reaction Hf(NH)Br* + H* → Hf(NH)* + HBr* on the Hf/N-terminated HfN(100) surface by harmonic transition-state theory on RPBE//rev-vdW-DF2 (remark: freeing the products takes more than this barrier; probably too high; only an estimate, as no saddle converged; a reactant or product has no intact minimum) => log10 of the forward rate constant in site⁻¹ s⁻¹ at 200 °C and unit coverages -21.0, log10 of the forward rate constant in site⁻¹ s⁻¹ at 300 °C and unit coverages -14.7, log10 of the forward rate constant in site⁻¹ s⁻¹ at 400 °C and unit coverages -10.3
surface dissociation of adsorbed H2 to 2 adsorbed H atoms on the aluminum-terminated (10-11) facet of Ni2Al3 by harmonic transition-state theory on optB88-vdW//rev-vdW-DF2 (remark: the same calculation in rev-vdW-DF2 missed its lab check on barriers) => log10 of the forward rate coefficient in s⁻¹ at 200 °C 8.0, log10 of the forward rate coefficient in s⁻¹ at 300 °C 8.3, log10 of the forward rate coefficient in s⁻¹ at 400 °C 8.4, log10 kb (s⁻¹ per site, unit coverages) at 300 °C 3.5, reactive sticking coefficient at 300 °C (log10) -3.0
reaction Ru(chd)(CO)3* → Ru(CO)3* + chd* on Ru(0001) precovered with 7.5 CO per nm², 1.59 nm² cell, chd: 1,3-cyclohexadiene by harmonic transition-state theory on r²SCAN+rVV10//rev-vdW-DF2 (remark: the same calculation in rev-vdW-DF2 missed its lab check on clean surfaces' barriers; the barrier may be too high, as the path starts above the reactants' lowest state; the path may rise further; only an estimate, as no saddle converged; may be too fast, as any rise to the separated fragments isn't counted) => log10 of the forward rate coefficient in s⁻¹ at 200 °C -13.8, log10 of the forward rate coefficient in s⁻¹ at 300 °C -9.0, log10 of the forward rate coefficient in s⁻¹ at 400 °C -5.6, log10 of the reactive sticking probability at 300 °C, assuming no blocking by the layer 0.0
decomposition of adsorbed Mo(acac)3 to adsorbed Mo(acac)2 and adsorbed acetylacetonate on the molybdenum (110) surface precovered with 9.1 oxygen atoms per square nanometer, 1.75 nm² cell, acac: acetylacetonate by harmonic transition-state theory on RPBE//rev-vdW-DF2 (remark: a lower path may have been missed; may be too fast, as any rise to the separated fragments isn't counted; the reactant is unbound in this method, so this means little) => log10 of the forward rate coefficient in s⁻¹ at 200 °C 10.4, log10 of the forward rate coefficient in s⁻¹ at 300 °C 10.8, log10 of the forward rate coefficient in s⁻¹ at 400 °C 11.1
the reaction SiH3CH3* → SiH2CH3* + H* on Ni/Si-terminated NiSi(111) precovered with 1.9 Me-amd per nm², 1.54 nm² cell, Me-amd: N,N'-dimethylacetamidinate by harmonic transition-state theory on optB88-vdW//rev-vdW-DF2 (remark: the same calculation in rev-vdW-DF2 missed its lab check on clean surfaces' barriers; the search may have missed a lower arrangement of the layer) => log10 of the forward rate coefficient in s⁻¹ at 200 °C 6.7, log10 of the forward rate coefficient in s⁻¹ at 300 °C 7.5, log10 of the forward rate coefficient in s⁻¹ at 400 °C 8.1, log10 of the reactive sticking probability at 300 °C, assuming no blocking by the layer -3.5
the reaction SiH2Cl2* → SiH2Cl* + Cl* on Co/Si-terminated CoSi(100) precovered with 1.3 iPr-amd per nm², 1.56 nm² cell, iPr-amd: N,N'-diisopropylacetamidinate by harmonic transition-state theory on RPBE//rev-vdW-DF2 (remark: it may split as it lands; the barrier may be too high, as the path starts above the reactants' lowest state) => log10 of the forward rate coefficient in s⁻¹ at 200 °C 6.2, log10 of the forward rate coefficient in s⁻¹ at 300 °C 7.4, log10 of the forward rate coefficient in s⁻¹ at 400 °C 8.2
reaction CuH* + H* → Cu* + H2* on Al/Cu-terminated θ-CuAl2(101) by harmonic transition-state theory on rev-vdW-DF2 (remark: this method missed its lab check on barriers; the saddle is only one stage's, and another may be higher; DFT didn't follow the whole path) => log10 of the forward rate constant in site⁻¹ s⁻¹ at 200 °C and unit coverages 3.1, log10 of the forward rate constant in site⁻¹ s⁻¹ at 300 °C and unit coverages 5.0, log10 of the forward rate constant in site⁻¹ s⁻¹ at 400 °C and unit coverages 6.3, log10 kb (s⁻¹ per site, unit coverages) at 300 °C 4.4
dissociation of SiH2Cl2* into SiH2Cl* and Cl* on the Si-terminated C54 TiSi2(111) surface precovered with 15.4 F atoms/nm², surface cell area 1.36 nm² by harmonic transition-state theory on RPBE//rev-vdW-DF2 (remark: the surface itself rearranges; the layer rearranges into a lower form than its reference; the layer has a lower arrangement that the search missed; counts from the reactant's rearranged layer; may include a further rebuilding of the surface; the reactant is unbound in this method, so this means little) => log10 of the forward rate coefficient in s⁻¹ at 200 °C -18.1, log10 of the forward rate coefficient in s⁻¹ at 300 °C -13.0, log10 of the forward rate coefficient in s⁻¹ at 400 °C -9.4
reaction AlCpCl2* → AlCpCl* + Cl* on Al-terminated NiAl(100) by harmonic transition-state theory on optB88-vdW//rev-vdW-DF2 (remark: the same calculation in rev-vdW-DF2 missed its lab check on barriers; an adsorbate's ring lies on the surface, and has nearly left its metal) => log10 of the forward rate coefficient in s⁻¹ at 200 °C 9.3, log10 of the forward rate coefficient in s⁻¹ at 300 °C 9.9, log10 of the forward rate coefficient in s⁻¹ at 400 °C 10.3, log10 kb (s⁻¹ per site, unit coverages) at 300 °C 8.6
SiH4(ads) → SiH3(ads) + H(ads) on Si-terminated NiSi2(111), PF3-precovered at 1.7 nm⁻², surface cell area 1.15 nm² by harmonic transition-state theory on RPBE//rev-vdW-DF2 (remark: the reactant is unbound in this method, so this means little) => log10 of the forward rate coefficient in s⁻¹ at 200 °C 2.9, log10 of the forward rate coefficient in s⁻¹ at 300 °C 4.4, log10 of the forward rate coefficient in s⁻¹ at 400 °C 5.4
elementary step SiCl2* → SiCl* + Cl* on the Si-terminated (210) surface of HfSi (cell with b < c < a) by harmonic transition-state theory on r²SCAN+rVV10//rev-vdW-DF2 (remark: the same calculation in rev-vdW-DF2 missed its lab check on barriers) => log10 of the forward rate coefficient in s⁻¹ at 200 °C 11.0, log10 of the forward rate coefficient in s⁻¹ at 300 °C 11.3, log10 of the forward rate coefficient in s⁻¹ at 400 °C 11.5, log10 kb (s⁻¹ per site, unit coverages) at 300 °C 8.5, reactive sticking coefficient at 300 °C (log10) 0.0
the reaction Mo(NH2)(PF3)4* → Mo(PF3)4* + NH2* on Mo/N-terminated β-Mo2N(001) by harmonic transition-state theory on optB88-vdW//rev-vdW-DF2 (remark: the same calculation in rev-vdW-DF2 missed its lab check on barriers; only an estimate, as no saddle converged) => log10 of the forward rate coefficient in s⁻¹ at 200 °C 3.2, log10 of the forward rate coefficient in s⁻¹ at 300 °C 5.0, log10 of the forward rate coefficient in s⁻¹ at 400 °C 6.3, log10 kb (s⁻¹ per site, unit coverages) at 300 °C 3.1
reaction Si2H6* + F* → SiH3SiH2* + HF* on Si-terminated PtSi(011) (axes b < a < c) precovered with 5.1 F per nm², surface cell area 1.58 nm² by harmonic transition-state theory on optB88-vdW//rev-vdW-DF2 (remark: the same calculation in rev-vdW-DF2 missed its lab check on clean surfaces' barriers; it may split as it lands; the surface itself rearranges; only an estimate, as no saddle converged) => log10 of the forward rate constant in site⁻¹ s⁻¹ at 200 °C and unit coverages -7.9, log10 of the forward rate constant in site⁻¹ s⁻¹ at 300 °C and unit coverages -4.6, log10 of the forward rate constant in site⁻¹ s⁻¹ at 400 °C and unit coverages -2.2
the reaction Al(N(CH3)2)2I* → Al(N(CH3)2)2* + I* on Al/Cu-terminated η2-CuAl(001) (axes b < c < a) by harmonic transition-state theory on r²SCAN+rVV10//rev-vdW-DF2 (remark: the same calculation in rev-vdW-DF2 missed its lab check on barriers) => log10 of the forward rate coefficient in s⁻¹ at 200 °C 6.3, log10 of the forward rate coefficient in s⁻¹ at 300 °C 7.5, log10 of the forward rate coefficient in s⁻¹ at 400 °C 8.3, log10 kb (s⁻¹ per site, unit coverages) at 300 °C 6.4, reactive sticking coefficient at 300 °C (log10) 0.0
reaction AlH3(N(CH3)3)* → AlH2(N(CH3)3)* + H* on Rh(111) precovered with 2.5 Me-amd per nm², 1.57 nm² cell, Me-amd: N,N'-dimethylacetamidinate by harmonic transition-state theory on rev-vdW-DF2 (remark: this method missed its lab check on clean surfaces' barriers; it may split as it lands; may be too fast, as any rise to the separated fragments isn't counted) => log10 of the forward rate coefficient in s⁻¹ at 200 °C 12.2, log10 of the forward rate coefficient in s⁻¹ at 300 °C 12.4, log10 of the forward rate coefficient in s⁻¹ at 400 °C 12.4
reaction AlH3(N(CH3)3)* → AlH2(N(CH3)3)* + H* on Al/Rh-terminated RhAl(110) precovered with 15.8 Rh per nm², surface cell area 1.01 nm² by harmonic transition-state theory on optB88-vdW//rev-vdW-DF2 (remark: the same calculation in rev-vdW-DF2 missed its lab check on clean surfaces' barriers; an adsorbed state may be short-lived; it may split as it lands; may be too fast, as any rise to the separated fragments isn't counted) => log10 of the forward rate coefficient in s⁻¹ at 200 °C 12.7, log10 of the forward rate coefficient in s⁻¹ at 300 °C 12.8, log10 of the forward rate coefficient in s⁻¹ at 400 °C 12.8
cyclo[C(CH2CH3)(SiI2)CHCHCHCH]* → cyclo[C(CH2CH3)(SiI)CHCHCHCH]* + I* on Co/Si-terminated CoSi2(110) by harmonic transition-state theory on r²SCAN+rVV10//rev-vdW-DF2 (remark: the same calculation in rev-vdW-DF2 missed its lab check on barriers) => log10 of the forward rate coefficient in s⁻¹ at 200 °C 11.1, log10 of the forward rate coefficient in s⁻¹ at 300 °C 11.4, log10 of the forward rate coefficient in s⁻¹ at 400 °C 11.6, log10 kb (s⁻¹ per site, unit coverages) at 300 °C 8.3
reaction RuCp2* → Ru(Cp)* + (Cp)* on Al-terminated RuAl(100) precovered with 6.2 CH3 per nm², surface cell area 1.61 nm² by harmonic transition-state theory on RPBE//rev-vdW-DF2 (remark: the saddle has no imaginary mode on a rigid slab; a lower path may have been missed; DFT didn't follow the whole path; may be too fast, as any rise to the separated fragments isn't counted; the reactant is unbound in this method, so this means little) => log10 of the forward rate coefficient in s⁻¹ at 200 °C -14.0, log10 of the forward rate coefficient in s⁻¹ at 300 °C -9.4, log10 of the forward rate coefficient in s⁻¹ at 400 °C -6.1
reaction Ir(C2H4)2(acac)* → Ir(C2H4)(acac)* + C2H4* on Ir(111) precovered with 5.6 NH per nm², 1.61 nm² cell, acac: acetylacetonate by harmonic transition-state theory on rev-vdW-DF2 (remark: this method missed its lab check on clean surfaces' barriers; the layer has a lower arrangement that the search missed; the layer rearranges into a higher form than its reference, and a lower one may exist; the search may have missed a lower arrangement of the layer; may be too fast, as any rise to the separated fragments isn't counted) => log10 of the forward rate coefficient in s⁻¹ at 200 °C 4.1, log10 of the forward rate coefficient in s⁻¹ at 300 °C 6.0, log10 of the forward rate coefficient in s⁻¹ at 400 °C 7.3
the reaction Mo((CH3)3CN)2(N(CH3)2)2* → Mo(CH3C(CH2)(CH3)N)((CH3)3CN)(N(CH3)2)2* + H* on Si-terminated Mo5Si3(110) by harmonic transition-state theory on RPBE//rev-vdW-DF2 (remark: the barrier may be too low, as DFT didn't follow the whole path; the reactant is unbound in this method, so this means little) => log10 of the forward rate coefficient in s⁻¹ at 200 °C -1.7, log10 of the forward rate coefficient in s⁻¹ at 300 °C 0.7, log10 of the forward rate coefficient in s⁻¹ at 400 °C 2.4
the reaction WOCl4* → WOCl3* + Cl* on Si-terminated tetragonal WSi2(112) precovered with 18.5 W per nm², 1.24 nm² cell by harmonic transition-state theory on RPBE//rev-vdW-DF2 (remark: an adsorbed state may be short-lived; it may split as it lands; the layer is metastable; may be too fast, as any rise to the separated fragments isn't counted; further bonds break past the saddle) => log10 of the forward rate coefficient in s⁻¹ at 200 °C 13.0, log10 of the forward rate coefficient in s⁻¹ at 300 °C 13.1, log10 of the forward rate coefficient in s⁻¹ at 400 °C 13.1
ZrF3(ads) → ZrF2(ads) + F(ads) on clean Si-terminated ZrSi2(021), axes c < a < b by harmonic transition-state theory on r²SCAN+rVV10//rev-vdW-DF2 (remark: the same calculation in rev-vdW-DF2 missed its lab check on barriers) => log10 of the forward rate coefficient in s⁻¹ at 200 °C 2.0, log10 of the forward rate coefficient in s⁻¹ at 300 °C 3.9, log10 of the forward rate coefficient in s⁻¹ at 400 °C 5.2, log10 kb (s⁻¹ per site, unit coverages) at 300 °C 6.0
surface reaction SiH3CH3(a) → SiH2CH3(a) + H(a) on the Si termination of Mo3Si(110) in the presence of 8.9 preadsorbed Si atoms per nm², surface cell area 1.35 nm² by harmonic transition-state theory on optB88-vdW//rev-vdW-DF2 (remark: the same calculation in rev-vdW-DF2 missed its lab check on clean surfaces' barriers; the barrier may be too low, as DFT didn't follow the whole path) => log10 of the forward rate coefficient in s⁻¹ at 200 °C 7.1, log10 of the forward rate coefficient in s⁻¹ at 300 °C 7.9, log10 of the forward rate coefficient in s⁻¹ at 400 °C 8.5, log10 kb (s⁻¹ per site, unit coverages) at 300 °C 1.9, reactive sticking coefficient at 300 °C (log10) -2.9
SiH4* + Cl* → SiH3* + HCl* on Si-terminated TaSi2(10-12) with a Cl precoverage of 9.2 per nm², surface cell area 1.53 nm² by harmonic transition-state theory on optB88-vdW//rev-vdW-DF2 (remark: the same calculation in rev-vdW-DF2 missed its lab check on clean surfaces' barriers; the surface itself rearranges; an adsorbed state may be short-lived; the layer rearranges into a higher form than its reference, and a lower one may exist; the layer has a lower arrangement that the search missed; the barrier may be too high, as the path starts above the reactants' lowest state; may include a further rebuilding of the surface; the layer is metastable; only an estimate, as no saddle converged) => log10 of the forward rate constant in site⁻¹ s⁻¹ at 200 °C and unit coverages -31.4, log10 of the forward rate constant in site⁻¹ s⁻¹ at 300 °C and unit coverages -24.2, log10 of the forward rate constant in site⁻¹ s⁻¹ at 400 °C and unit coverages -19.1
decomposition of chemisorbed or physisorbed CH3CH2CH3 to surface-bound CH3CH2CH2 and H on Si/Ti-terminated Ti5Si3(0001) by harmonic transition-state theory on rev-vdW-DF2 (remark: this method missed its lab check on barriers; the program warned about an electronic state) => log10 of the forward rate coefficient in s⁻¹ at 200 °C 10.4, log10 of the forward rate coefficient in s⁻¹ at 300 °C 10.7, log10 of the forward rate coefficient in s⁻¹ at 400 °C 11.0, log10 kb (s⁻¹ per site, unit coverages) at 300 °C -5.8, reactive sticking coefficient at 300 °C (log10) -1.7
IrCl3* ⟶ IrCl2* + Cl* on a 7.6 nm⁻² Si-precovered, Si-terminated IrSi(011) surface (b < a < c), surface cell area 1.57 nm² by harmonic transition-state theory on optB88-vdW//rev-vdW-DF2 (remark: the same calculation in rev-vdW-DF2 missed its lab check on clean surfaces' barriers; an adsorbed state may be short-lived; it may split as it lands; no saddle, as the path falls straight to the products; may be too fast, as any rise to the separated fragments isn't counted) => log10 of the forward rate coefficient in s⁻¹ at 200 °C 12.6, log10 of the forward rate coefficient in s⁻¹ at 300 °C 12.7, log10 of the forward rate coefficient in s⁻¹ at 400 °C 12.7